formula; symmetry; theory; remark; result
TiO2(100) (P4_2/mnm) on top of cubic LaAlO3(110); -; r2SCAN+rVV10; -; "work of separation 2.39 J/m²; shortest distance across 1.84 Å; interface dipole 0.782 eV"
orthorhombic MoO3(100) on top of tetragonal KGa3(112); -; r2SCAN+rVV10; -; "work of separation 1.36 J/m²; shortest distance across 1.83 Å; interface dipole 3.01 eV"
fcc Ag(111) contact on stannite Ag2ZnSnS4(001); -; r2SCAN+rVV10 with HSE06 band edges; this method failed a lab check: a barrier's change between two metals on one substrate; "electron barrier 0.246 eV; hole barrier 1.08 eV"
P-43m Cu3NbS4(110) on I-42d CuInS2(110); -; r2SCAN+rVV10 with HSE06 band edges; -; "valence offset (film less substrate) -0.0996 eV; conduction offset (film less substrate) 1.29 eV"
cubic InSb(100) on top of cubic Xe(100); -; r2SCAN+rVV10; -; "work of separation 0.114 J/m²; shortest distance across 4.04 Å; interface dipole 0.200 eV"
orthorhombic LaFeO3(110) on top of hexagonal BeO(0001)A; -; r2SCAN+rVV10; -; "work of separation 2.31 J/m²; shortest distance across 1.51 Å; interface dipole 0.625 eV"
CuCdGaS3; Cm, #8; DFT-r2SCAN; -; "shear modulus 28 GPa; Young's modulus 74 GPa"
tetragonal AgAlS2(110) on top of orthorhombic Ta3N5(001); -; r2SCAN+rVV10; -; "work of separation 1.69 J/m²; shortest distance across 1.87 Å; interface dipole 1.89 eV"
Fm-3m CaO(100) on Fm-3m LiBr(100); -; r2SCAN+rVV10; -; "work of separation 0.412 J/m²; shortest distance across 1.87 Å; interface dipole -0.654 eV"
P63/m Ti3Se4(11-20) on Fm-3m Cu(100), fit 3; -; r2SCAN+rVV10; -; "work of separation 1.27 J/m²; shortest distance across 2.32 Å; contact potential -0.154 eV"
tetragonal TaO2(110) on top of trigonal Pd3P2S8(0001); -; r2SCAN+rVV10; this method failed a lab check: work of separation; work of separation 1.22 J/m²
Cmcm VB(010) on P42/mnm GeO2(110); -; r2SCAN+rVV10; this method failed a lab check: work of separation; work of separation 2.74 J/m²